compound  space group  theory  reflectance (450 nm) [%]  reflectance (550 nm) [%]  reflectance (633 nm) [%]  reflectance (650 nm) [%]
As2CaNi2Sc  P63/mmc  r2SCAN meta-GGA  44  41  40  40
CaRh2Y2  P4/mbm  r2SCAN meta-GGA  51  48  52  52
Ba8PtAu4  R-3m  r2SCAN meta-GGA  41  59  62  62
AlCrPt2  P4/mmm  r2SCAN meta-GGA  53  61  59  59
B4Ti2V  Immm  r2SCAN meta-GGA  44  49  52  53
AgCa8Ga2  C2/m  r2SCAN meta-GGA  56  54  55  57
Au5InSi  P4/mmm  r2SCAN meta-GGA  60  71  75  76
Rh4Y3Zn4  Immm  r2SCAN meta-GGA  62  64  63  63
YCo2RhSi2  Imma  r2SCAN meta-GGA  44  49  52  53
Nb6Ta  I4/mmm  r2SCAN meta-GGA  55  51  52  54
Ho2Ni2Sn  P4/mbm  r2SCAN meta-GGA  53  53  57  57
Pt4Cu3Al  I4/mmm  r2SCAN meta-GGA  55  57  58  58
La3Sb2Se  P-3m1  r²SCAN+rVV10  34  34  34  33
AuRhY2  P4/mmm  r2SCAN meta-GGA  33  41  48  53
PtRh3  Pm-3m  r2SCAN meta-GGA  77  81  81  81
AuRh2Zn3  Cmmm  r2SCAN meta-GGA  52  55  56  56
B3BaPt6  P1  r2SCAN meta-GGA  45  48  51  51
AuFe4Pt5  P4/mmm  r2SCAN meta-GGA  60  61  60  60
Sr2MgIn7  P-4m2  r2SCAN meta-GGA  64  59  62  62
Fe6GeSi  P4/mmm  r2SCAN meta-GGA  51  53  54  53
B4C4Nb7  Immm  r2SCAN meta-GGA  53  57  56  56
GaIn3Rh4  P4/mmm  r2SCAN meta-GGA  45  48  50  51
Au2IrMg8  C2/m  r2SCAN meta-GGA  67  59  64  66
Ge3IrY3  C2/m  r2SCAN meta-GGA  42  41  40  40
RhTi2  Cmcm  r2SCAN meta-GGA  48  54  62  63
Pt3SiSr  C2/m  r2SCAN meta-GGA  49  55  56  57
AgGaLa4O  Cmcm  r2SCAN meta-GGA  52  50  53  54
AsCaFRh  P4/nmm  r2SCAN meta-GGA  37  37  29  28
Nb6PdTa  Pm-3  r2SCAN meta-GGA  60  66  68  68
Ag6BaSn6  Immm  r2SCAN meta-GGA  65  68  68  69
Ca2Sb4Sn  P-4m2  r²SCAN+rVV10  45  37  43  46
Ge7Ru3  Im-3m  r2SCAN meta-GGA  47  37  36  36